Computed values

| crystal | case | theory | remark | min. Mn-Ir interatomic distance, d_min [Å] | net Bader charge of the Mn solute atom [e] | expansion normal to the boundary relative to the clean boundary [Å] | moment on the Mn solute atom [μ_B] |
|---|---|---|---|---|---|---|---|
| Mn at the Σ9 symmetric tilt GB in fcc Ir with boundary plane (114) and tilt axis [1-10] | on Ir sites, solute coverage 0.8 atoms/nm² | r2SCAN meta-GGA | a lower structure may exist | 2.69 | 1.06 | 0.00 | 3.87 |